{"formula": "Al4AsSb3", "sg": "P-43m, cubic", "case": "selenium substituting for arsenic (Se(As)), an ordered alloy, with the pure elements as reservoirs", "xc": "rev-vdW-DF2 with HSE06 band edges", "remark": "not checked against measurements", "defect formation energy at mid-gap [eV]": -0.13, "lowest-formation-energy charge state at midgap [e]": 1}